Computed values

Task: estimate the DFT (r2SCAN) result for Sc1 Y1 (C2/m, monoclinic).
Answer: largest local spin moment inside an integration sphere 0.24 μ_B

Q: What does r2SCAN+U give for Cd1 Co1 O6 Pu1 (P-31c, trigonal)?
A: The largest local spin moment inside an integration sphere is 1.31 μ_B.

Q: What does r2SCAN+U give for Mg14 Ni1 O16 Zn1 (Pmmm, orthorhombic)?
A: The largest local spin moment inside an integration sphere is 1.67 μ_B.

Task: estimate the DFT (r2SCAN) result for CoIr2Ga3 (P4/mmm).
Answer: largest local spin moment inside an integration sphere 1.07 μ_B

Task: estimate the r2SCAN+rVV10 result for K2 Np1 Sb1 Te4 (P2/m, monoclinic).
Answer: largest local spin moment inside an integration sphere 3.84 μ_B

Task: estimate the DFT (r2SCAN) result for Hf3 Sn2 Ti4 (C2/m, monoclinic).
Answer: largest local spin moment inside an integration sphere 0.73 μ_B

Q: What does r2SCAN+U give for F6 V1 Zr1 (Fm-3m, cubic)?
A: The largest local spin moment inside an integration sphere is 2.26 μ_B.

Task: estimate the DFT (r2SCAN) result for VNiZn (Pmmn).
Answer: largest local spin moment inside an integration sphere 0.49 μ_B

Q: What does DFT (r2SCAN) give for Hf1 In5 Y4 (P4/mmm, tetragonal)?
A: The largest local spin moment inside an integration sphere is 0.40 μ_B.

Q: What does DFT (r2SCAN) give for Hf2FeRh (Fm-3m)?
A: The largest local spin moment inside an integration sphere is 1.68 μ_B.

Q: What does r2SCAN+U give for Co1 F6 K2 Li1 (Immm, orthorhombic)?
A: The largest local spin moment inside an integration sphere is 3.15 μ_B.

Q: What does DFT (r2SCAN) give for Co1 Mn1 Ru1 Zn1 (F-43m, cubic)?
A: The largest local spin moment inside an integration sphere is 3.18 μ_B.

Q: What does DFT (r2SCAN) give for VPdPtAu (P4mm)?
A: The largest local spin moment inside an integration sphere is 1.46 μ_B.

Task: estimate the DFT (r2SCAN) result for Fe4 Ga3 Ti2 (P-3m1, trigonal).
Answer: largest local spin moment inside an integration sphere 2.09 μ_B

Q: What does DFT (r2SCAN) give for Fe3Al2Ge3 (P-1)?
A: The largest local spin moment inside an integration sphere is 1.76 μ_B.

Task: estimate the r2SCAN+U result for Cr1 Ga2 La3 O9 (P-3m1, trigonal).
Answer: largest local spin moment inside an integration sphere 2.34 μ_B

Q: What does DFT (r2SCAN) give for GdBi2O4Br (P4/mmm)?
A: The largest local spin moment inside an integration sphere is 6.89 μ_B.

Task: estimate the DFT (r2SCAN) result for Ni1 V3 (Pm-3n, cubic).
Answer: largest local spin moment inside an integration sphere 0.45 μ_B

Q: What does r2SCAN+rVV10 give for Ag1 Cl8 Hg3 (P-1, triclinic)?
A: The largest local spin moment inside an integration sphere is 0.37 μ_B.

Q: What does r2SCAN+U give for CoFeGe2O6 (C2/c)?
A: The largest local spin moment inside an integration sphere is 3.47 μ_B.

Task: estimate the DFT (r2SCAN) result for MnP-type FeP.
Answer: largest local spin moment inside an integration sphere 1.17 μ_B and ΔE (lowest non-altermagnetic order minus lowest altermagnetic order) -38 meV per magnetic atom
Measurements on it find an ordered moment of 0.46 μB (for Fe, 4.2 K, Fe I site).

Q: What does DFT (r2SCAN) give for Cr1 Ni2 Pt1 (I-4m2, tetragonal)?
A: The largest local spin moment inside an integration sphere is 2.66 μ_B.

Task: estimate the DFT (r2SCAN) result for Ni9In2Sb (P4/mmm).
Answer: largest local spin moment inside an integration sphere 0.37 μ_B

Task: estimate the DFT (r2SCAN) result for Fe2 Ge3 Y3 (Cmcm, orthorhombic).
Answer: largest local spin moment inside an integration sphere 2.64 μ_B and ΔE (lowest non-altermagnetic order minus lowest altermagnetic order) -60 meV per magnetic atom